Calculations on hexagonal boron monoselenide [P6₃/mmc] with vdW-DF3-opt2 (remark: doubtful: it includes the strain energy of another functional's geometry) yield an energy relative to the R3̄m phase of 1159 meV per atom.